Within DFT (r2SCAN), CaYMgAg (P4mm) is found to have an imaginary part of the interband dielectric function at 0.5 eV of 74, an imaginary part of the interband dielectric function at 0.75 eV of 51, an imaginary part of the interband dielectric function at 1 eV of 28, an imaginary part of the interband dielectric function at 1.25 eV of 15, an imaginary part of the interband dielectric function at 1.5 eV of 9.7 and an imaginary part of the interband dielectric function at 2 eV of 8.4.
Within r2SCAN+rVV10, LiPbSb (P4/nmm, no. 129) is found to have an ab-plane effective electron mass of 0.41 m_e and an electron effective mass along c of 0.080 m_e.